DFT results

| Crystal | Theory | Remark | Result |
|---|---|---|---|
| film of Pm-3m TbZn(100) on Pc Ag2ZnSiO4(010) | r²SCAN+rVV10 | - | minimum interfacial distance 2.06 Å; interface dipole -1.73 eV |
| film of P-6m2 MoP(10-10) on Fm-3m Cu(100) | r²SCAN+rVV10 | - | interfacial work of separation 3.03 J m-2; minimum interfacial distance 2.21 Å; Φ(film) − Φ(substrate) 0.73 eV |
| film of P63/mmc Cd(10-10) on I-42d ZnGeP2(101) | r²SCAN+rVV10 | - | minimum interfacial distance 2.58 Å; interface dipole -0.53 eV |
| Au(111) on V-ended V3Si(001) (A15 structure) | r²SCAN+rVV10 | - | interfacial work of separation 3.33 J m-2; W_ad (capped at 2γ_metal) 2.45 J m-2; θ_c 0 degrees; separation between the metal and substrate slabs 1.41 Å |
| GaN/Al0.5Ga0.5N interface on ZnO(10−10) | HSE06 with spin–orbit coupling | - | band offset CBM(second layer) − CBM(first layer) 0.476 eV; theoretical bandgap of the first layer 3.047 eV; theoretical bandgap of the second layer 3.785 eV |
| Rh(001) bonded to TiSi-ended Ti5Si3(10−11) | r²SCAN+rVV10 | this method failed its lab check | interfacial work of separation 6.01 J m-2; W_ad (capped at 2γ_metal) 6.01 J m-2; θ_c 17 degrees |
| Fm-3m Ni(110) on P42/mnm GeO2(100) | r²SCAN+rVV10 | this method failed a lab check: work of separation | interfacial work of separation 1.48 J m-2 |
| AgNbO3/AgTaO3 interface on PrScO3(001) | a dielectric-dependent hybrid with spin–orbit coupling | - | band offset VBM(first layer) − VBM(second layer) 0.202 eV; theoretical bandgap of the first layer 2.210 eV; theoretical bandgap of the second layer 3.173 eV |
| Mo3Si/Si(110) interface, with Li segregation | r²SCAN with HSE06 band edges | this method failed its lab check | Schottky barrier to the conduction band 0.38 eV; Schottky barrier to the valence band 0.73 eV |
| P63/mmc Cr2AlC(0001) on P-3m1 BaMg2Sb2(0001) | r²SCAN+rVV10 | - | minimum interfacial distance 2.72 Å; interface dipole 1.63 eV |
| film of Pa-3 PtP2(110) on P-4m2 HgCdTe2(100) [zincblende (110)] | r²SCAN+rVV10 | - | interfacial work of separation 0.88 J m-2; minimum interfacial distance 2.47 Å; interface dipole 0.67 eV |
| RuAl(110) on Zr-ended SrZrO3(010) (orthorhombic perovskite structure) | r²SCAN+rVV10 | this method failed a lab check: a work of adhesion's change between two substrates | interfacial work of separation 1.44 J m-2; W_ad (capped at 2γ_metal) 1.44 J m-2; θ_c 118 degrees |